Calculated properties

| Formula | Symmetry | System | Theory | Remark | Result |
|---|---|---|---|---|---|
| surface reaction NH$_{2}$* + O* ⟶ NH* + OH* on the Rh(100) slab | - | - | rev-vdW-DF2 | the barrier may be too low, as DFT didn't follow the whole path | N-H distance in the transition state (breaking bond) 1.38 Å; H-O distance in the transition state (forming bond) 1.14 Å; magnitude of the transition state's imaginary frequency (rigid slab) 844 cm-1; net Bader charge on the adsorbate in the transition state -0.92 e; zero-point correction to the forward barrier -0.12 eV |
| trigonal W$_{2}$C | P$\bar{3}$1m, no. 162 | interstitial nitrogen atom ($\mathrm{N_{i}}$), alternative local-minimum site for N (6 W, 1 C neighbours, host C displaced off lattice), 2.02 Å from the nearest ideal W position | DFT-r2SCAN | - | vibrational energy ħω of N in the fixed host (lowest of three modes) 62 meV; vibrational energy ħω of N in the fixed host (middle of three modes) 65 meV; vibrational energy ħω of N in the fixed host (highest of three modes) 65 meV |
| Ge dangling bond backed by two Ge atoms and one Si atom near the interface of SiO$_{2}$ on Si$_{0.25}$Ge$_{0.75}$(001) at its own lattice constant | - | 0.5 Å into the Si0.25Ge0.75 from interface 2, total charge 0, reaction: Ge• + H2O → Ge-OH + H | DFT-r2SCAN | one path at one site in one model; the bonds that change differ from those named; the released atom ends up bonded, not free; may include a change elsewhere in the stack; the reactants have a lower arrangement; only H's modes are counted; not checked against measurements | zero-point correction to the reverse barrier (with hydrogen) -0.084 eV; zero-point correction to the reverse barrier (with deuterium) -0.059 eV |
| amorphous oxide with a metal composition of In:Ga:Zn = 3:1:1 | - | In atom (bonded to 5 O and 1 H; to 5 O without the defect; 1.95 Å from the defect) at interstitial H (charge -1; as H on metal; nearest metals Zn at 1.9 Å, In at 1.9 Å, In at 2.1 Å, In at 3.1 Å and In at 3.2 Å) | DFT-r2SCAN | such values missed their lab check, which had only other elements; a learned potential made the glass; usually not the lowest form at this charge; includes a lasting rearrangement of the glass | quadrupole coupling C_Q of ¹¹⁵In -233 MHz; field-gradient asymmetry η 0.81 |
| hexagonal Ti$_{3}$SiC$_{2}$ | P6$_{3}$/mmc, no. 194 | vacancy-mediated migration of iridium, replacing silicon, with a silicon-site vacancy as its partner | PBEsol on r2SCAN geometries | not checked against measurements; the host rearranges differently round the pair and the lone vacancy | solute-vacancy binding energy (positive if they attract) 0.09 eV |
| a-InZnO (In:Zn = 1:2) | - | O atom (bonded to 1 In and 3 Zn; 3.40 Å from the defect) at interstitial H (charge +1; as a hydroxyl; nearest metals Zn at 2.4 Å, Zn at 2.4 Å, Zn at 2.5 Å, Zn at 2.6 Å and In at 2.8 Å) | DFT-r2SCAN | not checked against measurements; a learned potential made the glass; without the cell's charged background, about 0.2 eV higher per unit of positive charge; with the core hole its sign may differ | initial-state O 1s binding-energy shift (relative to its element's mean in the defect-free film) 0.48 eV; initial-state O 1s binding-energy shift (relative to the same atom without the defect) 0.27 eV |
| AlAs | - | hydrogen–hydrogen complex ($\mathrm{H_{i}}$–$\mathrm{H_{i}}$), charge 0, atom: As with 4 Al at 2.46 to 2.49 Å, 2.5 Å from the defect | r2SCAN ΔSCF | such values missed their lab check; one k-point can split like atoms by about 0.3 eV | core-level As 3d binding-energy shift (relative to the perfect crystal) 0.01 eV; initial-state part of the As 3d shift (relative to the perfect crystal) 0.05 eV; final-state (screening) part of the As 3d shift (relative to the perfect crystal) -0.04 eV |
| zinc-blende CdTe | F-43m | Br on Te's site next to a vacancy of Cd, charge -1, atom: Cd with 3 Te at 2.82 Å and 1 Br at 2.84 Å, 2.8 Å from the defect | HSE06 ΔSCF on r2SCAN geometries | such values missed their lab check, which had only other elements | core-level Cd 3d binding-energy shift (relative to the perfect crystal) 0.06 eV |
| cubic BN (F-43m) doped with S on 6.25% of the N sites (5.3×10²¹ cm⁻³) | - | periodically repeated neutral dopants, lattice constants fixed at the undoped r2SCAN values, no SOC | HSE06 on r2SCAN geometries | not checked against measurements | Fermi level above the conduction band edge (undoped host with as many electrons in jellium) 1.209 eV |
| amorphous InGaZnO$_{4}$ quenched at 3 K/ps | - | H on metal at an O vacancy holding one H (charge -1; with two electrons trapped on metals) | DFT-r2SCAN | such values missed their lab check, which had only other elements; a learned potential made the glass; some sites may ionize in a larger cell; some sites include a lasting rearrangement of the glass; most sites are probably less stable than at charge +1 | size of the quadrupole coupling C_Q of ²H (mean over the 7 sites where it's bonded to 1 In and 1 Zn) 0.051 MHz; size of the quadrupole coupling C_Q of ²H (mean over the 3 sites where it's bonded to 1 In and 2 Zn) 0.048 MHz; size of the quadrupole coupling C_Q of ²H (mean over the 3 sites where it's bonded to 2 Zn) 0.058 MHz |
| hydroxylated monoclinic HfO2(001), with 7.6 bridging OH per nm² | - | band of the bend of OH bonded to two Hf (the 2nd highest in wavenumber of 3 such; 3 modes per cell) at the reacting site before the step O-H* + MoO2Cl2 → O-MoO2Cl* + HCl, 1.1 nm² cell | r2SCAN+rVV10 | such values missed their lab check in r2SCAN+rVV10 | harmonic wavenumber of the band's lowest mode 717 cm-1; harmonic wavenumber of the band's highest mode 729 cm-1 |
| a-GaZnO (Ga:Zn = 1:5) | - | O atom (bonded to 4 Zn at 1.92 to 2.01 Å), pristine structure from quench run 3 | DFT-r2SCAN | such values missed their lab check; a learned potential made the glass | quadrupole coupling C_Q of ¹⁷O 2.35 MHz; field-gradient asymmetry η 0.59 |
| non-crystalline Si$_{4}$O$_{5}$N$_{2}$ | - | reaction Si-N + HCl → Si-Cl + H-N of one molecule with one Si-N bond, at one 1.75 Å bond picked for a low transition state, with the attacked Si bonded to 2 O and 2 N, and the leaving N to 3 Si at angles of 115° and 129° to the bond, at the transition state | r2SCAN+rVV10 | a learned potential made the glass; the attacked bond doesn't fully break | Bader charge of the attacked Si 3.15 e; Bader charge of the leaving N -2.14 e; Bader charge of the molecule's Cl -0.69 e; Bader charge of the transferred H 0.49 e |
| an extra F atom in amorphous Ta50N32O18 | - | in one cell, at the highest saddle of the easiest endless path, with nearby atoms O 2.14, Ta 2.20, O 2.33, O 2.34, Ta 2.35, Ta 2.41 Å away, without zero-point energy | DFT-r2SCAN | not checked against measurements; a site's energy may be too low, if the glass itself settled; a cell of the glass isn't fully settled; the settled glass's own saddles weren't calculated, which makes the barrier unsure; a most stable site has a host atom moved to another place, and a lower one may have been missed; for H in metallic glasses such barriers are mostly above the measured ones; a learned potential made the glass | activation energy of diffusion 3.72 eV |
| amorphous WO3 | - | reaction W-O + H2S → W-SH + H-O of one molecule with one W-O bond, at one 2.02 Å bond picked as typical, with the attacked W bonded to 5 O, and the leaving O to 2 W at an angle of 170° to the bond | r2SCAN+rVV10 | not checked against measurements; a learned potential made the glass; other bonds change too; its cells are open ones, with large voids; the search is unsure in glasses with a metal | energy of the molecule beside the bond before it reacts (relative to the free gas and the empty glass) -0.75 eV |
| OH-terminated α-cristobalite SiO$_{2}$(101) with 4.9 single Si-OH groups per nm² | - | band of the O-H stretch of hydrogen-bonded OH bonded to In and Si (one mode per cell) at the reacting site after the step In-O-H* + HfCl4 → In-O-HfCl3* + HCl (earlier: InMe3 binds at O-H and loses Me as CH4, then H2O replaces the grafted group's Me with OH, releasing CH4 (twice)), slab model with a cell area of 1.6 nm² | r2SCAN+rVV10 | the product may have lower forms | mean length of the stretching bonds 0.989 Å; Cartesian force constant between the bond's two atoms (along the bond) 36.9 eV/Å²; hydrogen-bond length from H to Cl 2.10 Å |